Q: What does PBEsol give for plutonium rhodium silicide (PuRh2Si2) (space group I4/mmm) (remark: not the ground state)?
A: The lattice parameter a is 3.990 Å, the length of lattice vector c is 10.06 Å, the ρ is 10.49 g/cm³, the average distance from each atom to its closest neighbor is 2.519 Å, the smallest first-neighbour distance of silicon is 2.381 Å and the longest center-to-vertex distance in the Si coordination polyhedron is 2.434 Å.

Q: What does r2SCAN give for CsScTe2 (space group P63/mmc) (remark: without LO-TO splitting)?
A: The top zone-centre optical mode is 244 cm⁻¹.

Task: estimate the HSE06 result for LiFeHfSnO6 (space group R3) (remark: not the ground state).
Answer: maximum atom-resolved spin moment 4.188 Bohr magnetons

Q: What does LDA give for Mg2HgZnS4 (space group P3m1)?
A: The directional harmonic mean hole mass ⟨1/m_h*⟩⁻¹ is 0.408 m₀.

Measurements on MgF2 (P42/mnm) find a band gap of 12.2 eV.
Q: What does QSGW give for rutile magnesium difluoride (space group P42/mnm)?
A: The calculated minimum direct band gap is 13.78 eV.

Q: What does r2SCAN+D3(BJ) give for C5H8O3S2 (space group P21/c) (at 2 GPa)?
A: The effective mass of electrons is 1.92 m₀.

Q: What does r2SCAN+D3(BJ) give for ZrSnSe2Te2 (space group P-3m1) (-3% biaxial strain in the (0001) plane)?
A: The strain along the (0001) plane normal is 1.381 %.

Q: What does rev-vdW-DF2 give for Cu2N2C2SO (space group Pm) (remark: doubtful)?
A: The directional harmonic mean hole mass ⟨1/m_h*⟩⁻¹ is 1.137 m₀.